Al2Y in Fd-3m, disorder due to antisite defects, degree of long-range order η = 0.01, 1 for perfect order, 0 for a random alloy; DFT-PBEsol (remark: the lattice partly rebuilt itself on relaxing; a cell changed shape, which a film might not allow); shortest Y–Y distance: 2.99 angstrom; minimum Y–Al nearest-neighbor distance: 2.82 angstrom; shortest Al–Al distance: 2.47 angstrom